Simulation summary

zinc-blende aluminium phosphide, (110) slab, thickness t = 5.8 Å
functional: r2SCAN
surface formation energy: 1.10 J m-2

ZnScInO<sub>4</sub> (R3m), (11-20) slab, thickness t = 8.5 Å
functional: r2SCAN
remark: doubtful: it includes the strain energy of another functional's geometry
surface formation energy: 1.22 J m-2

ZnPdZr<sub>2</sub> (P4/mmm), (110) slab, thickness t = 7.1 Å
functional: PET-OMat-S (machine-learned potential)
surface formation energy: 1.40 J m-2

TiGeSi (Fdd2), (100) slab, thickness t = 6.2 Å
functional: MACE-MPA-0 (machine-learned potential)
surface formation energy: 1.70 J m-2

AlGaInN<sub>3</sub> (P2<sub>1</sub>), (001) slab, thickness t = 4.9 Å
functional: PET-OMat-S (machine-learned potential)
surface formation energy: 1.86 J m-2

TiHfH<sub>4</sub> (R-3m), (11-20) slab, thickness t = 9.9 Å
functional: PBE
surface formation energy: 1.61 J m-2

NiFe (Cmmm), (010) surface, 10.8 Å film
functional: PBE
surface formation energy: 2.23 J m-2

VIr3 (I4/mmm), (100) surface, 5.7 Å film
functional: optB88-vdW
remark: doubtful: it includes the strain energy of another functional's geometry
surface formation energy: 3.59 J m-2

Ag (Fm-3m), (001) surface, 8.1 Å film
functional: LDA
remark: doubtful: it includes the strain energy of another functional's geometry
surface formation energy: 1.30 J m-2
lab value: Ag (Fm-3m): mean surface energy 1.12 J/m² (at the melting point)

Co<sub>2</sub>MoB<sub>4</sub> (Immm), (100) slab, thickness t = 7.6 Å
functional: revPBE
remark: doubtful: it includes the strain energy of another functional's geometry
surface formation energy: 2.84 J m-2

Al<sub>3</sub>GaN<sub>4</sub> (P3m1), (11-20) slab, thickness t = 6.3 Å
functional: PET-MAD-S 1.6+D3(BJ) (machine-learned potential)
surface formation energy: 2.56 J m-2

β-trisilicon tetranitride (P6<sub>3</sub>/m), (0001) slab, thickness t = 7.3 Å
functional: r2SCAN
remark: doubtful: it includes the strain energy of another functional's geometry
surface formation energy: 3.03 J m-2
lab value: Si3N4 (phase not stated): mean surface energy 1.8 J/m² (clean powder)

rhodium(III) fluoride (R-3c), (11-20) slab, thickness t = 9.8 Å
functional: BLYP
remark: doubtful: it includes the strain energy of another functional's geometry
surface formation energy: 1.07 J m-2

Sr2HfTiO6 (I4/m), (100) surface, 11.1 Å film
functional: LDA
surface formation energy: 1.37 J m-2

monoclinic ZrO2 (P21/c), (010) surface, 5.2 Å film
functional: rigid-ion Morse (force field)
surface formation energy: 3.77 J m-2
lab value: ZrO2 (monoclinic, P21/c): mean surface energy 1.9 J/m² (surface enthalpy, derived from calorimetric data)

GeSiCSn (P3m1), (11-20) surface, 3.7 Å film
functional: PBE
surface formation energy: 0.73 J m-2